Simulation summary

An O atom (of a hydroxyl; neighbours In at 2.22 Å (which has 5 O), In at 2.30 Å (6 O), In at 2.38 Å (6 O); H at 0.980 Å; 0.98 Å from the defect) at interstitial H (charge +1; as a hydroxyl; nearest metals In at 2.4 Å, In at 2.6 Å, In at 2.7 Å, In at 2.9 Å and In at 3.0 Å) in amorphous In2O3 was studied in r2SCAN (remark: such values missed their lab check; a learned potential made the glass), where its quadrupole coupling C_Q of ¹⁷O equals -4.73 MHz and its field-gradient asymmetry η equals 0.17.
Within HSE06 on r2SCAN geometries, an O atom (bonded to 3 Ga; 2.81 Å from the defect) at an O vacancy (charge 0; the missing O was bonded to 2 Ga and 1 Zn; nearest metals Zn at 1.6 Å, Ga at 1.7 Å, Ga at 1.7 Å, Ga at 3.2 Å and Ga at 3.7 Å) in Ga-Zn-O in the amorphous phase (Ga:Zn at. ratio 5:1) (remark: such values missed their lab check; a learned potential made the glass) is found to have a quadrupole coupling C_Q of ¹⁷O of 4.93 MHz.
An O atom (bonded to 2 In, 1 Ga and 1 Zn; 3.95 Å from the defect) at an O vacancy (charge +2; the missing O was bonded to 1 In, 1 Ga and 1 Zn; nearest metals Zn at 2.7 Å, Zn at 2.7 Å, Ga at 2.8 Å, In at 3.1 Å and Ga at 3.6 Å) in In-Ga-Zn oxide (amorphous, 2:1:2 metal atomic ratio) was studied in HSE06 on r2SCAN geometries (remark: such values missed their lab check; a learned potential made the glass; includes a lasting rearrangement of the glass), where its quadrupole coupling C_Q of ¹⁷O equals -2.19 MHz.
Within r2SCAN, an O atom (bonded to 1 In and 3 Zn at 1.93 to 2.23 Å) in amorphous In-Zn oxide (In:Zn = 1:5) (defect-free, quenched sample 4) (remark: such values missed their lab check; a learned potential made the glass; the sign means little, as η is near 1) is found to have a quadrupole coupling C_Q of ¹⁷O of -2.42 MHz and a field-gradient asymmetry η of 0.98.
An O atom (bonded to 1 In, 1 Ga and 2 Zn; to 1 In, 1 Ga and 1 Zn without the defect; 3.77 Å from the defect) at interstitial H (charge -1; as a hydroxyl; nearest metals Zn at 2.5 Å, Zn at 2.6 Å, Zn at 2.6 Å, Zn at 2.6 Å and In at 2.7 Å) in In-Ga-Zn oxide (amorphous, 1:1:2 metal atomic ratio) was studied in LAK on r2SCAN geometries (remark: such values missed their lab check; a learned potential made the glass; it may ionize in a larger cell; metals trap two of the electrons, and in HSE06 such forms are almost never as stable as charge +1; includes a lasting rearrangement of the glass; the sign means little, as η is near 1), where its quadrupole coupling C_Q of ¹⁷O equals -2.14 MHz.
Within r2SCAN, an O atom (bonded to 2 In and 1 Ga; 3.76 Å from the defect) at interstitial H (charge +1; as a hydroxyl; nearest metals Zn at 2.3 Å, In at 2.4 Å, In at 2.6 Å, In at 2.7 Å and In at 3.5 Å) in In-Ga-Zn oxide (amorphous, 3:2:1 metal atomic ratio) (remark: such values missed their lab check; a learned potential made the glass) is found to have a quadrupole coupling C_Q of ¹⁷O of 5.26 MHz and a field-gradient asymmetry η of 0.44.
An O atom (bonded to 1 Ga and 3 Zn; 3.04 Å from the defect) at interstitial H (charge -1; as a hydroxyl; nearest metals Ga at 2.2 Å, Ga at 2.5 Å, Zn at 2.6 Å, Zn at 2.6 Å and Zn at 2.9 Å) in Ga-Zn-O in the amorphous phase (Ga:Zn at. ratio 1:5) was studied in LAK on r2SCAN geometries (remark: such values missed their lab check; a learned potential made the glass; it may ionize in a larger cell; metals trap two of the electrons, and in HSE06 such forms are almost never as stable as charge +1), where its quadrupole coupling C_Q of ¹⁷O equals 3.01 MHz.
Within LAK on r2SCAN geometries, an O atom (neighbours Ga at 1.85 Å (which has 4 O), In at 2.00 Å (5 O), In at 2.03 Å (5 O); 2.68 Å from the defect) at an O vacancy holding one H (charge +1; as H on metal; the missing O was bonded to 3 In and 1 Ga; nearest metals Ga at 1.9 Å, In at 2.3 Å, In at 2.6 Å, In at 2.7 Å and Ga at 3.6 Å) in amorphous In-Ga oxide (In:Ga = 1:1) (remark: such values missed their lab check; a learned potential made the glass) is found to have a quadrupole coupling C_Q of ¹⁷O of 4.96 MHz and a field-gradient asymmetry η of 0.41.
An O atom (bonded to 2 In and 1 Ga at 1.82 to 2.17 Å) in In-Ga-O in the amorphous phase (In:Ga at. ratio 2:1) (defect-free, quenched sample 3) was studied in r2SCAN (remark: such values missed their lab check; a learned potential made the glass), where its quadrupole coupling C_Q of ¹⁷O equals 4.52 MHz and its field-gradient asymmetry η equals 0.32.
An O atom (bonded to 1 Ga and 2 Zn at 1.86 to 1.95 Å) in Ga-Zn-O in the amorphous phase (Ga:Zn at. ratio 1:2) (defect-free, quenched sample 4) was studied in r2SCAN (remark: such values missed their lab check; a learned potential made the glass), where its quadrupole coupling C_Q of ¹⁷O equals 4.33 MHz and its field-gradient asymmetry η equals 0.41.
Within r2SCAN, an O atom (bonded to 1 In, 1 Ga and 2 Zn; 3.55 Å from the defect) at interstitial H (charge -1; as a hydroxyl; nearest metals Ga at 2.4 Å, Zn at 2.5 Å, In at 2.6 Å, Zn at 2.8 Å and Zn at 2.8 Å) in In-Ga-Zn oxide (amorphous, 1:3:2 metal atomic ratio) (remark: such values missed their lab check; a learned potential made the glass; metals trap two of the electrons, and in HSE06 such forms are almost never as stable as charge +1) is found to have a quadrupole coupling C_Q of ¹⁷O of -2.38 MHz and a field-gradient asymmetry η of 0.86.
Within HSE06 on r2SCAN geometries, an O atom (bonded to 1 In, 1 Ga and 2 Zn; 2.63 Å from the defect) at an O vacancy with one H 3.5 Å away (charge -1; as H on metal; the missing O was bonded to 3 In and 1 Zn; the metals nearest to the vacant site are Zn at 1.5 Å, Zn at 1.7 Å, Zn at 1.8 Å, Zn at 2.4 Å and Zn at 3.2 Å) in amorphous InGaZnO4 (remark: such values missed their lab check; a learned potential made the glass; metals trap two of the electrons, and in HSE06 such forms are almost never as stable as charge +1; includes a lasting rearrangement of the glass) is found to have a quadrupole coupling C_Q of ¹⁷O of -3.90 MHz.
An O atom (bonded to 2 Ga and 1 Zn; 3.50 Å from the defect) at an O vacancy holding one H (charge +1; as H on metal; the missing O was bonded to 2 Ga and 2 Zn; nearest metals Ga at 1.7 Å, Ga at 2.2 Å, Zn at 2.5 Å, Zn at 2.5 Å and Zn at 2.9 Å) in Ga-Zn-O in the amorphous phase (Ga:Zn at. ratio 2:1) was studied in LAK on r2SCAN geometries (remark: such values missed their lab check; a learned potential made the glass), where its quadrupole coupling C_Q of ¹⁷O equals 3.96 MHz.
An O atom (bonded to 1 In and 2 Ga; 3.74 Å from the defect) at an O vacancy holding two H (charge 0; as two H on metals; the missing O was bonded to 1 In and 2 Ga; nearest metals Ga at 1.6 Å, Ga at 2.1 Å, In at 2.4 Å, Ga at 3.2 Å and Ga at 3.6 Å) in In-Ga-O in the amorphous phase (In:Ga at. ratio 1:5) was studied in LAK on r2SCAN geometries (remark: such values missed their lab check; a learned potential made the glass), where its quadrupole coupling C_Q of ¹⁷O equals 5.39 MHz.
An O atom (bonded to 1 In and 3 Zn; 3.23 Å from the defect) at interstitial H (charge -1; as H on metal; nearest metals Zn at 1.6 Å, In at 1.9 Å, Zn at 2.1 Å, Zn at 2.6 Å and Zn at 3.2 Å) in In-Zn-O in the amorphous phase (In:Zn at. ratio 1:2) was studied in LAK on r2SCAN geometries (remark: such values missed their lab check; a learned potential made the glass; usually not the lowest form at this charge; the sign means little, as η is near 1), where its quadrupole coupling C_Q of ¹⁷O equals -1.76 MHz.
An O atom (bonded to 3 In and 1 Zn; 3.61 Å from the defect) at an O vacancy holding one H (charge +1; as H on metal; the missing O was bonded to 2 In, 1 Ga and 1 Zn; nearest metals Ga at 1.8 Å, Zn at 2.3 Å, In at 2.6 Å, In at 2.9 Å and In at 3.1 Å) in In-Ga-Zn oxide (amorphous, 3:1:1 metal atomic ratio) was studied in LAK on r2SCAN geometries (remark: such values missed their lab check; a learned potential made the glass), where its quadrupole coupling C_Q of ¹⁷O equals 2.15 MHz.
An O atom (bonded to 3 In; 2.65 Å from the defect) at an O vacancy holding two H (charge +2; as one H on metal and a hydroxyl; the missing O was bonded to 3 In and 1 Zn; nearest metals In at 2.1 Å, In at 2.1 Å, In at 2.6 Å, Zn at 2.9 Å and In at 3.2 Å) in In-Zn-O in the amorphous phase (In:Zn at. ratio 2:1) was studied in LAK on r2SCAN geometries (remark: such values missed their lab check; a learned potential made the glass), where its quadrupole coupling C_Q of ¹⁷O equals 4.97 MHz.
An O atom (bonded to 3 Ga; 2.96 Å from the defect) at an O vacancy (charge 0; the missing O was bonded to 3 Ga; nearest metals Ga at 1.4 Å, Ga at 1.7 Å, Ga at 2.4 Å, Ga at 3.5 Å and In at 3.6 Å) in In-Ga-Zn oxide (amorphous, 1:4:1 metal atomic ratio) was studied in r2SCAN (remark: such values missed their lab check; a learned potential made the glass), where its quadrupole coupling C_Q of ¹⁷O equals 4.98 MHz and its field-gradient asymmetry η equals 0.28.
Within HSE06 on r2SCAN geometries, an O atom (bonded to 3 Ga at 1.89 to 1.96 Å) in In-Ga-O in the amorphous phase (In:Ga at. ratio 1:2) (defect-free, quenched sample 8) (remark: such values missed their lab check; a learned potential made the glass) is found to have a quadrupole coupling C_Q of ¹⁷O of 4.29 MHz.
Within LAK on r2SCAN geometries, an O atom (bonded to 2 Ga and 1 Zn; 2.81 Å from the defect) at an O vacancy (charge +2; the missing O was bonded to 1 In, 1 Ga and 2 Zn; nearest metals Zn at 2.6 Å, In at 2.6 Å, Ga at 2.7 Å, Zn at 2.8 Å and Ga at 3.2 Å) in In-Ga-Zn oxide (amorphous, 1:1:4 metal atomic ratio) (remark: such values missed their lab check; a learned potential made the glass) is found to have a quadrupole coupling C_Q of ¹⁷O of -4.63 MHz.
Within LAK on r2SCAN geometries, an O atom (bonded to 1 In and 2 Zn; to 1 In and 3 Zn without the defect; 2.84 Å from the defect) at interstitial H (charge -1; as H on metal; nearest metals Zn at 1.6 Å, Zn at 1.7 Å, In at 3.0 Å, Zn at 3.0 Å and In at 3.1 Å) in In-Zn-O in the amorphous phase (In:Zn at. ratio 1:3) (remark: such values missed their lab check; a learned potential made the glass; the structure isn't a minimum in HSE06; usually not the lowest form at this charge; the sign means little, as η is near 1) is found to have a quadrupole coupling C_Q of ¹⁷O of 0.98 MHz.
Within LAK on r2SCAN geometries, an O atom (bonded to 2 In and 1 Ga; 2.87 Å from the defect) at an O vacancy (charge +2; the missing O was bonded to 1 In, 2 Ga and 1 Zn; nearest metals Zn at 2.2 Å, Ga at 2.3 Å, Ga at 2.3 Å, In at 2.5 Å and Ga at 3.3 Å) in In-Ga-Zn oxide (amorphous, 2:3:1 metal atomic ratio) (remark: such values missed their lab check; a learned potential made the glass; includes a lasting rearrangement of the glass) is found to have a quadrupole coupling C_Q of ¹⁷O of 4.07 MHz.
An O atom (bonded to 4 In; 3.38 Å from the defect) at interstitial H (charge -1; as a hydroxyl; nearest metals In at 2.7 Å, In at 2.8 Å, Zn at 2.9 Å, In at 3.2 Å and In at 3.3 Å) in In-Ga-Zn oxide (amorphous, 10:1:1 metal atomic ratio) was studied in LAK on r2SCAN geometries (remark: such values missed their lab check; a learned potential made the glass; it may ionize in a larger cell; metals trap two of the electrons, and in HSE06 such forms are almost never as stable as charge +1), where its quadrupole coupling C_Q of ¹⁷O equals -2.10 MHz.
An O atom (bonded to 1 In, 1 Ga and 2 Zn; 3.59 Å from the defect) at interstitial H (charge -1; as a hydroxyl; nearest metals Zn at 2.4 Å, In at 2.7 Å, In at 3.1 Å, Ga at 3.1 Å and Ga at 3.2 Å) in amorphous In-Ga-Zn oxide (In:Ga:Zn = 4:1:1) was studied in r2SCAN (remark: such values missed their lab check; a learned potential made the glass; it may ionize in a larger cell; metals trap two of the electrons, and in HSE06 such forms are almost never as stable as charge +1; includes a lasting rearrangement of the glass; the sign means little, as η is near 1), where its quadrupole coupling C_Q of ¹⁷O equals -2.68 MHz and its field-gradient asymmetry η equals 0.92.
An O atom (bonded to 2 Ga and 1 Zn; 3.78 Å from the defect) at interstitial H (charge +1; as a hydroxyl; nearest metals Zn at 2.3 Å, Zn at 2.4 Å, Ga at 2.5 Å, Zn at 2.6 Å and Ga at 2.7 Å) in In-Ga-Zn oxide (amorphous, 1:3:6 metal atomic ratio) was studied in HSE06 on r2SCAN geometries (remark: such values missed their lab check; a learned potential made the glass), where its quadrupole coupling C_Q of ¹⁷O equals 5.72 MHz.
Within HSE06 on r2SCAN geometries, an O atom (bonded to 1 In and 2 Ga; 3.11 Å from the defect) at interstitial H (charge +1; as a hydroxyl; nearest metals Ga at 2.4 Å, Zn at 2.6 Å, Zn at 2.7 Å, In at 2.7 Å and Ga at 3.0 Å) in In-Ga-Zn oxide (amorphous, 2:1:3 metal atomic ratio) (remark: such values missed their lab check; a learned potential made the glass) is found to have a quadrupole coupling C_Q of ¹⁷O of 5.36 MHz.
Within LAK on r2SCAN geometries, an O atom (bonded to 2 In and 2 Zn; 2.93 Å from the defect) at interstitial H (charge -1; as a hydroxyl; nearest metals Zn at 2.5 Å, Zn at 2.7 Å, In at 2.8 Å, In at 2.8 Å and In at 3.0 Å) in In-Zn-O in the amorphous phase (In:Zn at. ratio 1:1) (remark: such values missed their lab check; a learned potential made the glass; it may ionize in a larger cell; metals trap two of the electrons, and in HSE06 such forms are almost never as stable as charge +1) is found to have a quadrupole coupling C_Q of ¹⁷O of -3.07 MHz.
Within LAK on r2SCAN geometries, an O atom (bonded to 1 Ga and 2 Zn; 3.12 Å from the defect) at an O vacancy (charge +2; the missing O was bonded to 2 Ga and 1 Zn; nearest metals Ga at 1.8 Å, Zn at 2.5 Å, Ga at 2.6 Å, Ga at 2.7 Å and Ga at 3.4 Å) in amorphous Ga-Zn oxide (Ga:Zn = 1:1) (remark: such values missed their lab check; a learned potential made the glass; includes a lasting rearrangement of the glass; the sign means little, as η is near 1) is found to have a quadrupole coupling C_Q of ¹⁷O of -3.76 MHz.
Within HSE06 on r2SCAN geometries, an O atom (bonded to 2 In, 1 Ga and 1 Zn; 2.60 Å from the defect) at an O vacancy holding one H (charge +1; as H on metal; the missing O was bonded to 1 In and 2 Ga; nearest metals Ga at 1.7 Å, Ga at 2.2 Å, In at 2.3 Å, In at 3.0 Å and Zn at 3.4 Å) in In-Ga-Zn oxide (amorphous, 2:1:1 metal atomic ratio) (remark: such values missed their lab check; a learned potential made the glass; the sign means little, as η is near 1) is found to have a quadrupole coupling C_Q of ¹⁷O of -3.35 MHz.
An O atom (bonded to 3 Ga; 3.74 Å from the defect) at interstitial H (charge +1; as a hydroxyl; nearest metals Ga at 2.3 Å, Ga at 2.6 Å, Ga at 2.7 Å, Ga at 2.7 Å and Ga at 2.9 Å) in amorphous Ga2O3 was studied in LAK on r2SCAN geometries (remark: such values missed their lab check; a learned potential made the glass), where its quadrupole coupling C_Q of ¹⁷O equals 5.77 MHz.
An O atom (bonded to 1 In, 1 Ga and 2 Zn; 3.84 Å from the defect) at interstitial H (charge +1; as a hydroxyl; nearest metals Ga at 2.5 Å, Ga at 2.5 Å, Zn at 2.9 Å, In at 3.0 Å and In at 3.9 Å) in amorphous In-Ga-Zn oxide (In:Ga:Zn = 1:2:1) was studied in r2SCAN (remark: such values missed their lab check; a learned potential made the glass; the sign means little, as η is near 1), where its quadrupole coupling C_Q of ¹⁷O equals -3.47 MHz and its field-gradient asymmetry η equals 0.93.